According to GGA-PBEsol, a Hf_Zr center in Zr in Fm3̄m, No. 225 (1 out of 27) has a density of states within about 0.4 eV of the Fermi level of 1.396 states/eV per atom.
At the r2SCAN-L level, a neutral V_Hf center (3-fold site) in C2 Hf4 Si1 in P2₁/m, No. 11 (28-site supercell, all Δμ = 0 relative to the elemental phases) (remark: doubtful: it includes the strain energy of another functional's geometry) shows a formation energy of 4.53 eV.
At the PET-OMAD-S (machine-learned potential) level, a Ga_Al center (site 2 of 3) in Al3 B2 P5 in R3m, No. 160 (1 out of 9) shows a substitution energy of 0.19 eV.
At the r2SCAN meta-GGA level, Mo3 Nb2 Ta1 (110) in P4/mmm, No. 123 (9.0 Å thick film) shows a surface energy of 2.79 J/m2.
At the r2SCAN meta-GGA level, Mg3 O4 Zn1 (100) in Imm2, No. 44 (5.2 Å thick film) shows a calculated smallest direct gap of 2.815 eV.
According to PBEsol+U, Li3CuCl4 in R3m has an electron effective mass of 0.46 m_e.
At the DFT-LDA level, MgTe in Cmc21 shows a bulk modulus of 40 GPa.
According to r2SCAN+rVV10, a neutral V_As center in As1 B2 P1 in P4̄m2, No. 115 (32-atom host supercell) has a calculated widest gap near the Fermi level of 0.443 eV and a calculated gap between filled and empty levels of 0.000 eV.